{"compound": "rhombohedral Al7P4As3", "space_group": "R3, rhombohedral", "method": "vdW-DF2", "ΔHf [eV/atom]": -0.78}
{"compound": "rhombohedral InAl3P3Sb(11-20) surface", "space_group": "R3m, rhombohedral", "system": "slab thickness = 6.1 Å", "method": "GGA-PBEsol", "surface energy γ [J m-2]": 0.77}
{"compound": "Cs2PtCl4", "space_group": "P4/mmm", "system": "Cu substituting for Pt, 1 in 4", "method": "r²SCAN+D3(BJ)-ATM", "net magnetic moment of the simulation cell (spin only) [μB]": 1, "maximum site-projected spin moment [μB]": 0.554}
{"compound": "MoRu5Co", "space_group": "P3m1", "method": "PET-OMat-S (machine-learned potential)", "G_Hill [GPa]": 135.8, "Hill-averaged Young's modulus [GPa]": 347.2, "elastic modulus C11 [GPa]": 443.7, "elastic modulus C12 [GPa]": 174.8, "elastic modulus C13 [GPa]": 157.2, "elastic modulus C33 [GPa]": 484.2}
{"compound": "rhombohedral Sr4AuN2I", "space_group": "R-3m, rhombohedral", "system": "neutral V_{Sr} defect (site 2 of 2), cell size N_atoms = 32", "method": "GGA-PBEsol", "net magnetic moment of the simulation cell (spin only) [μB]": 2, "maximum site-projected spin moment [μB]": 0.528}
{"compound": "ScIrAu2", "space_group": "P4/mmm", "system": "neutral H interstitial, 32-atom cell, from the pure elements", "method": "PET-MAD-S 1.6 (machine-learned potential)", "formation energy [eV]": 0.67}
{"compound": "Hf2PtSe4Te2", "system": "I_{Te} defect (next to 2 Hf and 1 Pt) in a sheet, sublattice concentration 1/10", "method": "r²SCAN", "remark": "doubtful", "workfunction [eV]": 5.27}
{"compound": "trigonal CsSrSbBr6", "space_group": "P312, trigonal", "method": "HSE", "volume per atom [Å³ per atom]": 45.2}